Relaxed structures from a DFT study of an ordered monolayer of the phosphonic acid C11H26NO3P (R-PO(OH)2 → RPO3H* + H*, R = 11-aminoundecyl, H* on a surface anion) on bare rutile TiO2(110)

They can include metastable forms, forms that only their symmetry keeps from distorting, and reference structures, such as a clean host or a free molecule. Many lattices were held, and may come from another functional. Learned potentials proposed many of the starting structures, and made any amorphous part.

A slab (11 C, 30 H, 1 N, 29 O, 1 P and 12 Ti atoms), relaxed in rev-vdW-DF2 with the first 18 atoms held:
84
Lattice="4.7614 3.4867 0 -3.8299 5.23 0 0 0 48" pbc="T T F"
H -3.136 5.734 1
H -0.756 7.477 1
H -0.01 4.998 1.433
H 2.371 6.741 1.433
O -1.346 6.812 1.391
O 1.035 8.555 1.391
O -1.915 2.615 2.001
O 0.466 4.358 2.001
Ti 0 0 3.27
Ti 2.381 1.743 3.27
O 0.441 1.895 3.27
Ti -0.725 3.487 3.27
O 2.821 3.639 3.27
O -1.89 5.078 3.27
Ti 1.656 5.23 3.27
O 0.491 6.821 3.27
O -1.915 2.615 4.538
O 0.466 4.358 4.538
O -3.81 5.232 5.317
O -1.443 6.97 5.314
Ti 0.474 4.364 6.526
O 0.923 6.256 6.532
O 0.049 2.472 6.576
O 2.405 4.196 6.553
O -1.466 4.506 6.562
Ti -2.627 6.097 6.554
Ti -0.257 7.83 6.557
Ti -1.906 2.605 6.67
O 4.746 3.5 7.872
O -1.394 6.941 7.888
O 0.477 4.436 8.531
O 2.828 6.096 8.553
O 0.472 1.952 9.742
Ti -0.018 0.066 9.781
Ti -0.675 3.566 9.768
Ti 2.394 1.779 9.861
O 2.798 3.643 9.9
O -1.946 5.037 9.857
Ti 1.571 5.242 9.955
O 0.535 6.881 9.96
O 0.427 4.365 11.044
O -1.823 2.572 11.237
H -1.271 1.853 11.656
O -0.06 0.458 11.844
O -1.565 6.759 11.823
H -1.991 3.807 12.41
P -2.583 5.932 12.641
H 0.513 3.481 13.136
O -2.002 4.538 13.108
H 2.145 3.347 13.771
C 1.088 3.12 14.004
C 0.928 1.601 14.164
H 0.313 5.764 14.245
H -0.095 1.337 14.487
H 1.616 1.207 14.932
H 1.907 5.618 14.991
C 0.834 5.386 15.146
C 0.64 3.874 15.252
H -0.431 3.662 15.434
H 3.78 2.797 15.462
H 1.185 3.494 16.139
H -3.205 4.39 16.182
C 0.489 7.628 16.345
C 0.33 6.111 16.393
H -0.74 5.861 16.548
H 3.461 5.025 16.714
H 0.852 5.719 17.287
H 0.307 1.358 17.422
C -0.763 1.119 17.588
C 3.819 3.09 17.613
H 2.745 2.855 17.759
H -1.548 3.739 17.897
H 0.509 7.894 18.492
H 0.038 3.567 18.66
C -1.036 3.338 18.794
C -1.245 1.826 18.855
H 2.443 5.09 19.016
H -1.708 5.908 19.083
H -0.71 1.412 19.732
N -1.248 5.516 19.911
C -1.545 4.079 20.024
H -2.624 3.853 20.16
H -1.612 6.03 20.717
H -1.025 3.7 20.923

A slab (11 C, 30 H, 1 N, 29 O, 1 P and 12 Ti atoms), relaxed in rev-vdW-DF2 with the first 18 atoms held:
84
Lattice="-6.2106 3.4867 0 -4.7614 -3.4867 0 0 0 48" pbc="T T F"
H -10.278 0.504 1
H -7.898 2.247 1
H -7.152 -0.232 1.433
H -4.771 1.511 1.433
O -8.488 1.582 1.391
O -6.107 3.325 1.391
O -6.676 -0.872 2.001
O -4.296 0.872 2.001
Ti -2.381 -1.743 3.27
O -4.321 -1.591 3.27
O -9.032 -0.152 3.27
Ti -5.486 0 3.27
Ti 0 0 3.27
O -1.94 0.152 3.27
O -6.651 1.591 3.27
Ti -3.105 1.743 3.27
O -6.676 -0.872 4.538
O -4.296 0.872 4.538
O -10.959 0.003 5.312
O -8.58 1.743 5.311
O -8.613 -0.727 6.54
Ti -4.288 0.872 6.538
O -6.216 1.026 6.539
Ti -7.392 2.618 6.546
O -4.726 -1.024 6.564
Ti -6.66 -0.865 6.641
O -2.346 0.719 6.565
Ti -9.749 0.874 6.565
O -8.564 1.723 7.877
O -6.198 3.475 7.871
O -6.703 -0.815 8.541
O -4.3 0.896 8.535
Ti -4.801 -3.423 9.78
Ti -7.913 -1.698 9.78
O -4.324 -1.546 9.755
O -1.951 0.165 9.847
Ti -2.379 -1.711 9.871
O -9.041 -0.143 9.877
Ti -5.419 0.093 9.936
O -6.662 1.614 9.939
O -4.278 0.929 11.083
O -6.607 -0.958 11.162
H -6.146 -1.682 11.655
O -4.799 -3.148 11.813
O -2.589 -1.848 11.87
H -4.261 2.088 12.357
P -9.737 0.676 12.631
O -9.01 -0.667 13.05
H -5.122 -0.507 13.158
C -4.609 -0.68 14.118
H -3.782 0.053 14.147
C -4.036 -2.106 14.196
H -6.635 1.237 14.325
H -4.8 -2.811 14.569
H -3.185 -2.164 14.893
H -6.449 -1.128 15.147
C -5.602 -0.423 15.254
C -6.143 1.005 15.291
H -5.3 1.717 15.379
H -1.87 -0.519 15.577
H -5.126 -0.662 16.226
H -7.981 0.529 16.33
C -7.125 1.225 16.441
C -1.425 -0.826 16.546
H -0.571 -0.143 16.717
H -3.41 1.111 16.773
H -6.64 0.942 17.397
H -3.308 -1.296 17.514
C -2.448 -0.612 17.66
C -2.942 0.831 17.737
H -6.83 -1.989 17.867
H -4.96 2.732 17.914
H -1.984 -0.886 18.628
H -4.786 0.371 18.777
C -3.938 1.078 18.87
C -4.471 2.511 18.881
H -8.384 -0.27 18.964
H -3.863 -2.136 19.814
H -3.451 0.852 19.839
N -4.6 -2.846 19.856
H -6.288 2.05 19.952
C -5.464 2.787 20.003
H -5.194 -2.612 20.655
H -4.957 2.627 20.98
